DFT results

crystal, space group, system, functional, result
LaAuCuGa2, P4/nmm, -, HSE06, calculated E_gap 0.00 eV
CaNiSi₂ (001), Cmcm, slab thickness = 3.9 Å, r²SCAN, surface energy γ 1.31 J/m2